DFT results

one-shot HSE06 on r2SCAN+rVV10 orbitals and geometries gives a free-standing (001) slab of antipolar orthorhombic (Pbca) ZrO₂ with 6 cation layers (Miller indices referred to a 10.1 × 5.3 × 5.1 Å cell, under -1.5% biaxial strain, clean surfaces) (remark: this method missed its lab check; the k-mesh can miss a band edge) an E_vac − E_VBM(bulk) averaged over both surfaces of 7.92 eV. one-shot HSE06 on r2SCAN+rVV10 orbitals and geometries gives a free-standing (101) film of 8 cation layers cut from polar orthorhombic (Pca21) Hf0.5Zr0.5O2 (polar axis c, Hf and Zr in alternate planes, with 1 × (O replaced by NH) on each face per 37 Å² cell) (remark: not checked against measurements; sensitive to the arrangement of H; the k-mesh can miss a band edge) an ionization potential E_vac − E_VBM at the positively polarized surface of 5.38 eV, an ionization potential of the negatively polarized surface of 6.98 eV, an electron affinity of the positive polar surface of 1.34 eV, an electron affinity χ of the negatively poled surface of 2.94 eV and a calculated band gap (counting any surface states) of 4.04 eV. r2SCAN+rVV10 gives the 5-cation-layer free-standing (111) slab of cubic P4̄3m HfO₂ (at -1.5% biaxial strain, bare, held to its symmetry) (remark: the same calculation in HSE06 missed its lab check; keeps its phase only while its symmetry is held; the k-mesh can miss a band edge) an ionization energy from the bulk VBM at the positive polar surface of 7.76 eV and a bulk-referenced IP on the negative side of the polarization of 7.84 eV. HSE06 on r2SCAN+rVV10 geometries gives brookite TiO₂(100) (Pbca, free-standing slab, 6 cation layers) (indexed with a = 9.2 Å, b = 5.4 Å, c = 5.1 Å, 1 × (O → 2 Cl) per 28 Å² surface cell on each side) (remark: this method missed its lab check; the k-mesh can miss a band edge) an E_vac − E_VBM(bulk) averaged over both surfaces of 9.38 eV.